Compound, Space group, Theory, Heat of formation [eV/atom]
Co3F6O6V4, C2, PBE+U, -2.17